Simulation summary

formula; space group; case; functional; result
monoclinic CdAu2GeS2Se2; #5; -; r2SCAN+D3(BJ); average electron effective mass 0.54 m0
RbAgO2; Pmmm; on the lattice of KAgO2; LDA; theoretical minimum vertical band gap 1.329 eV
HfTiCN; R3m; at 7.5 GPa; PBEsol; wavenumber of the lowest-lying optical phonon at the Brillouin zone centre (negative if imaginary) 194.7 1/cm
monoclinic SrAgO2; #12; -; r2SCAN; formation enthalpy -1.65 eV atom⁻¹
tetragonal Hf2WAu; #123; -; TPSS; average volume per atom 18.6 A^3/atom
orthorhombic In2Ga2As3Sb; #38; on the lattice of In2Ga2P3Sb; r2SCAN; "average nearest-neighbor distance 2.483 Å; avg. NN distance at the As site (4 neighbors) 2.508 Å"
orthorhombic Ti3Pt2PdIn2Al; #38; -; SevenNet-l3i5 (machine-learned potential); average volume per atom 17.3 A^3/atom
orthorhombic WMo3Te8; #44; +1.5% biaxial strain in the (010) plane; r2SCAN+rVV10; theoretical electronic band gap 0.73 eV
tetragonal silicon(IV) bromide; #121; -; HSE06+D3; theoretical minimum vertical band gap 5.749 eV
orthorhombic Mg2PtO4; #65; -; SG4; directionally averaged hole effective mass (harmonic mean) 1.614 m0
tetragonal VMo2W3; #123; -; r2SCAN+SOC; density of states N(E) averaged over approximately E_F ± 0.2 eV 0.443 states/eV per atom
lime (CaO); -; -1% biaxial strain in the (110) plane; rigid-ion Morse (force field); "E_strain 1.914 meV/atom; mean in-plane stress σ_∥ (positive = tensile) -2.292 GPa"